ωB97M-V/SMD//B3LYP-D4 predicts that the aqueous cleavage of the Ga-O bond of Ga(OH)2(H2O)-OSi(OH)3 (a cluster model of a silicate of Ga) by HCl (3 further explicit waters, etchant at 1 mol/L, its parts already together, a path on which the metal first binds the new group) (remark: this method missed its lab check; in ωB97M-V/SMD it lies below a neighboring minimum, so is no barrier from that side; includes the metal's uptake of water; the metal may hold too few waters; forms with a further bridge, which can be much lower, were left out) has a Gibbs energy of the second transition state relative to the separated reactants (H transfer, 25 °C) of -26.2 kJ/mol.
rev-vdW-DF2//r2SCAN+rVV10 predicts that the reaction Ge2H6(g) → GeH3* + GeH3* (dissociative adsorption) at the two atoms of one dimer (bare Si and bare Si) on otherwise H-covered Si(001)-2×1, with one C atom just under the site (2.36 nm² cell) (remark: not checked against measurements) has an adsorption energy before reaction (negative if bound) of -0.54 eV and a reaction energy (from the separated reactants to the product) of -2.48 eV.